an O vacancy with added F near the interface of orthorhombic Hf0.5Zr0.5O2(100) on amorphous SiO2, 5.7 Å into the amorphous SiO2 from interface 1 / r2SCAN (remark: one site in one model; shallow levels aren't counted) / equilibrium defect charge state for EF at the orthorhombic Hf0.5Zr0.5O2 VBM 1 e / lowest-formation-energy charge state at the CBM of orthorhombic Hf0.5Zr0.5O2 0.00 e